First-principles data

KCuH3 [I4/mmm] by PET-OMat-S (machine-learned potential) → elastic constant C11 46.39 GPa, elastic constant C12 -6.63 GPa, elastic constant C13 13.53 GPa, elastic constant C33 33.07 GPa, elastic constant C44 24.82 GPa
chalcopyrite-type zinc tin phosphide, (001)-plane biaxial strain: +1% by PBEsol+D3(BJ) → energy relative to the unstrained cell 1.449 meV/atom, mean in-plane stress, positive in tension 1.087 GPa
MgZn3S2Te2 [R3m] by GGA-PBEsol → calculated band gap 0.35 eV
Pb4SSe2Te [Cmme] by PET-MAD-S 1.6 (machine-learned potential) → energy of formation -0.62 eV/atom
Sc3TiO2 [P63/mmc], at 6 GPa by LAK → calculated band gap 0.00 eV
Hf3ZrC2 [Pm] by r2SCAN meta-GGA → volume 16.5 Å³/atom
CrRu2MgZn [Pmmn], biaxially strained by +2.25% in the (100) plane, cell otherwise fixed by r2SCAN meta-GGA (remark: doubtful) → energy relative to the unstrained cell 11.97 meV/atom
NbCu2 [Fd-3m] by r2SCAN meta-GGA → elastic constant C44 69.11 GPa, largest spin moment on one atom 0.928 μB, Poisson's ratio (Hill average) 0.319, longitudinal speed of sound in a polycrystal 5.548 km/s, transverse speed of sound in a polycrystal 2.861 km/s, elastic Debye temperature 398.8 K
Cs2PbZn2S4 [C2/m] by B3LYP → calculated band gap 2.75 eV
Ta2Mo5Co [Pmmm] by r2SCAN meta-GGA → density of states within about 0.2 eV of the Fermi level 0.503 states/eV per atom, spin polarisation near the Fermi level 4.29 %, largest spin moment on one atom 1.649 μB
Sr2Ti2Sb2OF2 [I4/mmm] by GGA-PBEsol → volume 19.1 Å³/atom
Fr3RbCu4 [Pmmm], cell parameters taken from Fr3RbAu4 by r2SCAN meta-GGA → calculated band gap 0.00 eV